PBE predicts that tin-site indium in half-Heusler hafnium nickel tin (space group F-43m) (1 in every 8 substituted) has a lattice constant a of 6.122 Å, a mean distance from the doped site to its 4 nearest neighbours of 2.672 Å and a change in volume per atom of 0.341 %.
HSE06@PBE gives CsSbO2 (001) (space group C2/c) (film 7.1 angstroms in thickness) an ionization energy of 5.15 eV.